First-principles data

Calculations on Hf₄TeSe₃H₄I₄ in #160 with MACE-MPA-0+D3(BJ) (machine-learned potential) yield an average volume per atom of 21.2 Å³/atom.

Calculations on VSe₂H in #160 with MACE-MPA-0+D3(BJ) (machine-learned potential) yield an average volume per atom of 15.4 Å³/atom.

With r²SCAN+rVV10, we obtain for CaZnAs in #12 an average volume per atom of 22.4 Å³/atom.

With DFT-PBEsol, we obtain for FeMnNi3 in Imm2 an average volume per atom of 10.8 Å³/atom.